La₂Pt₄Ga₃Si [C222] | DFT-r2SCAN (remark: doubtful: a reported test of magnetic order or of stability may not show what is said of it) | a 5.941 Å | b-axis lattice constant 6.434 Å
wurtzite BP, Pt substituting for B (Pt_{B}), 1 in every 36 substituted | DFT-r2SCAN | a 3.201 Å | c-axis lattice parameter 5.350 Å | mean distance between the dopant and its 4 nearest neighbours 2.217 Å | relative change in volume per atom 1.686 %